First-principles data

We ran r²SCAN+U on Y2FeCrO6 (P21/c) and found that its mass per unit volume is 5.70 g cm⁻³ and its energy relative to the most stable decomposition products is 6 meV per atom. We ran r²SCAN+U on Mn3Ta6O11 (P-3m1) and found that its mass per unit volume is 9.67 g cm⁻³ and its energy relative to the most stable decomposition products is 24 meV per atom. We ran DFT-r2SCAN on CsBaNb2S6 (P-3m1) and found that its mass per unit volume is 4.21 g cm⁻³ and its cohesive energy Ec is 4.86 eV per atom. When LiGaSiO4 (I212121) is calculated with DFT-r2SCAN, the mass per unit volume is 3.80 g cm⁻³ and the cohesive energy Ec is 5.47 eV per atom. We ran r²SCAN+U on LaBi2NiReO9 (P21) and found that its mass per unit volume is 8.21 g cm⁻³ and its energy relative to the most stable decomposition products is 22 meV per atom. When CsYMgTeSe2 (Cmcm) is calculated with r²SCAN+rVV10, the mass per unit volume is 4.30 g cm⁻³, the energy relative to the most stable decomposition products is 48 meV per atom and the cohesive energy Ec is 4.16 eV per atom. When LiVCl3 (R3c) is calculated with DFT-r2SCAN, the mass per unit volume is 2.80 g cm⁻³, the energy relative to the most stable decomposition products is 33 meV per atom and the cohesive energy Ec is 3.85 eV per atom. When LuY2O3Cl3 (Pmmn) is calculated with r²SCAN+D4, the mass per unit volume is 5.17 g cm⁻³ and the energy relative to the most stable decomposition products is 45 meV per atom.